r²SCAN+rVV10 predicts that a shorted MIM capacitor with a wurtzite Al0.67Sc0.33N(0001) dielectric and Al(111) electrodes (8 cation planes thick, ordered alloy with zigzag chains of the rarer cation, fcc Al strained to fit the film, abrupt single-domain model, polarized from bottom to top, with one N vacancy in the layer of cation plane 5 from the bottom, one per 55 Å², neutral cell, planes counted from the interface that the polarization points away from) (remark: not checked against measurements; an electrode reconstructed) has a plane-resolved DOS at E = EF in cation plane no. 7 of 0.0089 per eV per cation and a plane-resolved DOS at E = EF in cation plane no. 8 of 0.060 per eV per cation.